{"formula": "zincblende gallium monoarsenide", "case": "(110) facet, thickness t = 6.0 Å", "xc": "Tersoff (force field)", "E_surf [J m-2]": 0.92, "lab value": "surface energy 0.86 J/m² (zinc-blende, (110) face)"}
{"formula": "TaNbW2Mo2", "sg": "Amm2", "case": "(010) facet, thickness t = 9.0 Å", "xc": "PBE", "remark": "doubtful: it includes the strain energy of another functional's geometry", "E_surf [J m-2]": 2.74}
{"formula": "Co2NiSi6", "sg": "Immm", "case": "(100) facet, thickness t = 7.5 Å", "xc": "PET-OMAD-S (machine-learned potential)", "E_surf [J m-2]": 1.84}
{"formula": "Zr2GaBi", "sg": "Amm2", "case": "(010) facet, thickness t = 5.9 Å", "xc": "PET-OMat-S (machine-learned potential)", "E_surf [J m-2]": 1.28}
{"formula": "Ba2HfO4", "sg": "I4/mmm", "case": "(001) facet, thickness t = 6.8 Å", "xc": "PBE", "E_surf [J m-2]": 0.49}
{"formula": "zirconium(IV) oxide", "sg": "P42/nmc", "case": "(100) facet, thickness t = 9.1 Å", "xc": "rigid-ion Morse (force field)", "remark": "doubtful", "E_surf [J m-2]": 2.47, "lab value": "ZrO2 (tetragonal, P42/nmc): mean surface energy 0.9 J/m² (powder, nanostructure, surface enthalpy, nanocrystalline, area from XRD crystallite size, oxide melt solution calorimetry)"}
{"formula": "Fe2CoNi", "sg": "P4/mmm", "case": "(110) facet, thickness t = 6.1 Å", "xc": "PBE", "E_surf [J m-2]": 2.31}
{"formula": "CdSe2O5", "sg": "C2/c", "case": "(001) facet, thickness t = 13.1 Å", "xc": "PBEsol", "E_surf [J m-2]": 0.21}
{"formula": "HfGa2-type TiAl2", "case": "(001) facet, thickness t = 6.1 Å", "xc": "r²SCAN+rVV10", "remark": "doubtful: it includes the strain energy of another functional's geometry", "E_surf [J m-2]": 1.89}
{"formula": "SrPdZnSi2", "sg": "I-4m2", "case": "(100) facet, thickness t = 4.3 Å", "xc": "LDA", "remark": "doubtful: it includes the strain energy of another functional's geometry", "E_surf [J m-2]": 1.16}
{"formula": "WAs", "sg": "I41md", "case": "(110) facet, thickness t = 7.1 Å", "xc": "PBEsol", "remark": "doubtful: it includes the strain energy of another functional's geometry", "E_surf [J m-2]": 1.58}
{"formula": "rhombohedral germanium(II) telluride", "case": "(11-20) facet, thickness t = 8.3 Å", "xc": "MACE-MPA-0 (machine-learned potential)", "E_surf [J m-2]": 0.23}
{"formula": "zincblende zinc monoxide", "case": "(110) facet, thickness t = 9.8 Å", "xc": "TPSS", "remark": "doubtful: it includes the strain energy of another functional's geometry", "E_surf [J m-2]": 0.90}
{"formula": "MgZn2O3", "sg": "P3m1", "case": "(11-20) facet, thickness t = 4.8 Å", "xc": "PBE+D3(BJ)", "remark": "doubtful: it includes the strain energy of another functional's geometry", "E_surf [J m-2]": 1.44}
{"formula": "ZnGeN2", "sg": "R3m", "case": "(11-20) surface, 9.7 Å film", "xc": "PBE", "E_surf [J m-2]": 1.09}
{"formula": "fluorite-type nickel disilicide", "case": "(110) facet, thickness t = 5.7 Å", "xc": "r2SCAN", "remark": "doubtful: it includes the strain energy of another functional's geometry", "E_surf [J m-2]": 1.42}